Computed values

With DD-r²SCAN, we obtain for a B–P defect pair (B_Si–P_Si) in α-quartz SiO2 [P3221] (overall spin moment 0 μB when the defect charge is 0, 1 μB when it is -1, metastable arrangement when it is 0) (remark: one charge is never the lowest (negative U); such values missed their lab check) a relaxation energy (charge 0, from the geometry of charge -1) of 4.00 eV, a Huang Rhys factor (charge 0, from the geometry of charge -1) of 90, an effective phonon energy (charge 0, along the 0/-1 configuration coordinate) of 42 meV, an effective phonon energy (charge -1, along the 0/-1 configuration coordinate) of 45 meV and an emission width at 0 K (hole capture at charge -1) of 0.89 eV.

With DD-PBE0 on HSE06 geometries, we obtain for a Mg–W defect pair (Mg_Hf–W_Hf) in ordered Hf0.5Zr0.5O2 [Pc] (polar orthorhombic phase, Hf and Zr in alternate (001) planes, charge -1, spin 1/2, about C1 symmetry, nucleus: Zr with 7 O at 2.02 to 2.26 Å, 3.44 Å from the atom with the most spin) (remark: hardly checked against measurements for such a metal; the isotropic part lacks core polarization) an axial ⁹¹Zr hyperfine coupling b (A∥ = a + 2b) of 0.55 MHz.

With HSE06, we obtain for the Cu interstitial in B-Nb2O5 [C2/c] (remark: a lower state may be missing; a less sure level; may be too deep; less sure for a partly filled d or f shell; the host's gap is unsure; this method missed its lab check) a transition level below conduction band (+1/0) of 0.04 eV.

Calculations on Ge(100)-(2×1) with one OH and one H on each dimer, all OH on the same side of the dimer row, after replacing 3.1 OH per nm² by F (1.28 nm² slab cell) with r²SCAN+rVV10 yield a mean Bader charge (added F bonded to 1 Ge) of -0.71 e and a mean F-Ge bond length (added F bonded to 1 Ge) of 1.752 Å.

With PBEsol on r²SCAN geometries, we obtain for Pt interstitial migration in WN [Pm-3m] (remark: not checked against measurements) a migration barrier (in all three dimensions) of 4.49 eV, a solution energy at the highest saddle (against bulk Pt) of 7.98 eV, an energy of the true interstitial above the lowest form, where it takes a host atom's site of 1.00 eV and a migration barrier as a true interstitial, never resting on a host atom's site of 3.49 eV.

Calculations on an isolated Co adatom on Cu(100) with 25% Ru in the top layer with PBEsol (remark: not checked against measurements; the added element's arrangement is assumed) yield a hopping diffusion barrier in the easiest direction of 1.149 eV and a barrier for exchange with a surface atom of 0.792 eV.

Calculations on a Zn atom (bonded to 4 O; 3.91 Å from the defect) at an O vacancy with one H 2.9 Å away (charge -1; as H on metal; the missing O was bonded to 4 Zn; the metals nearest to the vacant site are Zn at 1.1 Å, Zn at 1.6 Å, Zn at 2.2 Å, Zn at 3.2 Å and Zn at 3.3 Å) in amorphous In-Ga-Zn oxide (In:Ga:Zn = 1:1:4) with HSE06 on r²SCAN geometries (remark: such values missed their lab check; a learned potential made the glass; metals trap two of the electrons, and in HSE06 such forms are almost never as stable as charge +1; includes a lasting rearrangement of the glass; the sign means little, as η is near 1) yield a quadrupole coupling C_Q of ⁶⁷Zn of -30.9 MHz.

With LAK on r²SCAN geometries, we obtain for an O atom (of a hydroxyl; neighbours In at 2.22 Å (which has 5 O), In at 2.26 Å (5 O), In at 2.27 Å (6 O); H at 1.002 Å; 1.0 Å from the defect) at interstitial H (charge +1; as a hydroxyl; nearest metals In at 2.5 Å, In at 2.6 Å, In at 2.7 Å, In at 2.8 Å and Zn at 2.9 Å) in amorphous In-Zn oxide (In:Zn = 5:1) (remark: such values missed their lab check; a learned potential made the glass) a quadrupole coupling C_Q of ¹⁷O of -4.40 MHz and a field-gradient asymmetry η of 0.62.

Calculations on a free film of α-PbO2-type (Pbcn) GeO2 (Δμ_H2O = -1.0 eV relative to a free H2O molecule at 0 K, bulk and surface energies only) with PBEsol on r²SCAN+rVV10 geometries (remark: the same calculation in r2SCAN+rVV10 missed its lab check; rough under about 2 nm) yield a thickness below which it is more stable than the rutile (P42/mnm) phase (at that phase's density) of 0.70 nm.

With rev-vdW-DF2, we obtain for the elementary step Mo(CH2CHCH2)4* → Mo(CH2CHCH2)3(CH2CHCH)* + H* on H-covered Mo(110) with 11.4 preadsorbed H atoms per nm² (slab cell with a surface area of 1.75 nm²) a C-H distance in the transition state (breaking bond) of 1.59 Å, a magnitude of the transition state's imaginary frequency (rigid slab) of 793 cm-1, a net Bader charge on the adsorbate in the transition state of -1.49 e and a zero-point correction to the forward barrier of 0.01 eV.

With HSE06 ΔSCF on r²SCAN+rVV10 geometries, we obtain for a Cl atom (bonded to Cl) of intact adsorbed Cl2 on bare β-Si3N4(0001) (coverage 0.67 per nm²) (remark: not checked against measurements; the surface is metastable, as it has a lower form; at best metastable, as a reacted form is lower; less sure, as electrons probably drifted into a level that the hole pulls down) a core-level Cl 2p3/2 binding-energy shift (relative to Cl bonded to Cl in gaseous Cl2) of -3.43 eV.

With ωB97M-V/SMD//B3LYP-D4 with no outer waters, we obtain for [Ce(H3SiO4)2(OH)(H2O)4] dissolved in water (distorted capped trigonal prismatic, doublet, ligand bound by 2 O, protonated at O ×6; ligand, in any protonation state: silicate) a lowest Wiberg bond order from Ce to the ligand's O of 0.60, a highest Wiberg bond order from Ce to the ligand's O of 0.62, a Wiberg bond order from Ce to hydroxide of 0.62, a lowest Wiberg bond order from Ce to water of 0.23 and a highest Wiberg bond order from Ce to water of 0.25.